formula, space group, system, method, ΔE_sub [eV]
C5 Hf2 Si3, "Cm, no. 8", "vanadium substitutional on Hf (site 1 of 2), 1-in-6 replacement", DFT-r2SCAN, 0.56